DFT results

Within vdW-DF2, NH2 on the bare TiN(100) surface (coverage 0.86 per nm², intact) is found to have a shortest N-Ti bond length between adsorbate and surface of 1.97 Å.